Simulation summary

gaseous acac (name: the neutral radical of the acetylacetonato ligand) was studied in ωB97M-V//ωB97X-D3(BJ), where its carbon 2p content of the orbital containing the added electron in the relaxed negative ion equals 57 %, its oxygen 2p content of the orbital containing the added electron in the relaxed negative ion equals 40 % and its root-mean-square (RMS) radius of the orbital occupied by the extra electron in the geometry-optimized anion equals 1.8 Å.

Within ωB97M-V//ωB97X-D3(BJ), gaseous PbMe4 (name: tetramethyllead) (remark: the ion is at best metastable) is found to have a carbon 2p content of the orbital containing the added electron in the relaxed negative ion of 39 %, a lead 6p content of the orbital containing the added electron in the relaxed negative ion of 23 %, a lead 6s content of the orbital containing the added electron in the relaxed negative ion of 19 %, a carbon 2s content of the orbital containing the added electron in the relaxed negative ion of 9 %, a hydrogen 1s content of the orbital containing the added electron in the relaxed negative ion of 4 % and an added-electron orbital character not attributable to occupied free-atom shells (geometry-optimized anion) of 5 %.

Within ωB97M-V//ωB97X-D3(BJ), gaseous MoO(Me-amd)2 (name: bis(N,N'-dimethylacetamidinato)oxomolybdenum) (remark: the ion is at best metastable) is found to have a carbon 2p content of the orbital containing the added electron in the relaxed negative ion of 38 %, a nitrogen 2p content of the orbital containing the added electron in the relaxed negative ion of 21 %, a hydrogen 1s content of the orbital containing the added electron in the relaxed negative ion of 10 %, a molybdenum 4d content of the orbital containing the added electron in the relaxed negative ion of 9 %, a carbon 2s content of the orbital containing the added electron in the relaxed negative ion of 4 % and an added-electron orbital character not attributable to occupied free-atom shells (geometry-optimized anion) of 13 %.

gaseous AlBr3(NCMe) (name: (acetonitrile)tribromoaluminium) was studied in ωB97M-V//ωB97X-D3(BJ), where its carbon 2p content of the orbital containing the added electron in the relaxed negative ion equals 39 %, its nitrogen 2p content of the orbital containing the added electron in the relaxed negative ion equals 35 %, its carbon 2s content of the orbital containing the added electron in the relaxed negative ion equals 11 %, its hydrogen 1s content of the orbital containing the added electron in the relaxed negative ion equals 5 %, its added-electron orbital character not attributable to occupied free-atom shells (geometry-optimized anion) equals 7 % and its root-mean-square (RMS) radius of the orbital occupied by the extra electron in the geometry-optimized anion equals 1.7 Å.

gaseous LaCl3(NCMe) (name: (acetonitrile)trichlorolanthanum) was studied in ωB97M-V//ωB97X-D3(BJ), where its carbon 2p content of the orbital containing the added electron in the relaxed negative ion equals 35 %, its nitrogen 2p content of the orbital containing the added electron in the relaxed negative ion equals 33 %, its carbon 2s content of the orbital containing the added electron in the relaxed negative ion equals 11 %, its lanthanum 5d content of the orbital containing the added electron in the relaxed negative ion equals 7 %, its hydrogen 1s content of the orbital containing the added electron in the relaxed negative ion equals 4 % and its added-electron orbital character not attributable to occupied free-atom shells (geometry-optimized anion) equals 8 %.

gaseous Mo(C2Me2)(CO)4 (name: (2-butyne)tetracarbonylmolybdenum) was studied in ωB97M-V//ωB97X-D3(BJ), where its carbon 2p content of the orbital containing the added electron in the relaxed negative ion equals 37 %, its molybdenum 4d content of the orbital containing the added electron in the relaxed negative ion equals 35 %, its oxygen 2p content of the orbital containing the added electron in the relaxed negative ion equals 15 %, its carbon 2s content of the orbital containing the added electron in the relaxed negative ion equals 5 %, its added-electron orbital character not attributable to occupied free-atom shells (geometry-optimized anion) equals 5 % and its root-mean-square (RMS) radius of the orbital occupied by the extra electron in the geometry-optimized anion equals 2.2 Å.

Within ωB97M-V//ωB97X-D3(BJ), gaseous HfCl4(NCMe) (name: (acetonitrile)tetrachlorohafnium) is found to have a carbon 2p content of the orbital containing the added electron in the relaxed negative ion of 36 %, a nitrogen 2p content of the orbital containing the added electron in the relaxed negative ion of 27 %, a hafnium 5d content of the orbital containing the added electron in the relaxed negative ion of 12 %, a carbon 2s content of the orbital containing the added electron in the relaxed negative ion of 9 %, a chlorine 3p content of the orbital containing the added electron in the relaxed negative ion of 5 % and an added-electron orbital character not attributable to occupied free-atom shells (geometry-optimized anion) of 6 %.

gaseous Ir(hfac)(cod) (name: (1,5-cyclooctadiene)(hexafluoroacetylacetonato)iridium) was studied in ωB97M-V//ωB97X-D3(BJ), where its carbon 2p content of the orbital containing the added electron in the relaxed negative ion equals 60 %, its oxygen 2p content of the orbital containing the added electron in the relaxed negative ion equals 29 %, its fluorine 2p content of the orbital containing the added electron in the relaxed negative ion equals 4 %, its added-electron orbital character not attributable to occupied free-atom shells (geometry-optimized anion) equals 4 % and its root-mean-square (RMS) radius of the orbital occupied by the extra electron in the geometry-optimized anion equals 2.1 Å.